Simulation summary

crystal; space group; system; functional; remark; aluminum-27 nuclear quadrupole coupling eQV_zz/h [MHz]; Voronoi atomic spin population ρ [electrons]
wurtzite AlN; P63mc; interstitial H next to interstitial N, charge -1, spin 1/2, about Cs symmetry, nucleus: Al with 4 N at 1.78 to 1.89 Å, 3.33 Å from the atom with the most spin; DD-PBE0 on HSE06 geometries; this charge is never the stable one; 7.86; 0.004